DFT results

With PBEsol, we obtain for monoclinic Al3 As4 Ga2 In1 Sb2 (#8) (+3% uniaxial deformation along [100]) a strain-induced change in total energy of 6.032 meV/atom and an axial stress under uniaxial loading (tensile positive) of 2.521 GPa.
With LDA, we obtain for tetragonal Ag2 Mg1 Se4 Ti1 (#82) (+0.75% [110]/[001] shear strain) a strain-induced change in total energy of 0.060 meV/atom and a shearing stress of 0.097 GPa.